fluorinated monoclinic HfO2(-111), with 18.3 F per nm², after adding 6.1 HF per nm², one impact of a neutral 50 eV Ar atom, incident along the normal, aimed at a point 0.1 Å from the highest Hf atom, on a line that passes 1.11 Å from F 1.6 Å above the top and 1.72 Å from F 1.2 Å above the top, slab at 0 K, at the moment of the greatest force on the projectile by RPBE on r²SCAN geometries (remark: not checked against measurements; one trajectory, not a mean) -> potential energy (relative to the slab at rest and the projectile far away) 26.25 eV
initially bare Si(100), with buckled dimers (p(2×2)), after adding 10.2 Cl per nm², one impact of a neutral 25 eV Kr atom, incident along the normal, on a line that passes 1.55 Å from Cl 0.7 Å below the top and 1.81 Å from Cl 1.9 Å below the top, slab at 0 K, at the moment of the greatest force on the projectile by PBEsol on r²SCAN geometries (remark: not checked against measurements; one trajectory, not a mean) -> potential energy (relative to the slab at rest and the projectile far away) 4.24 eV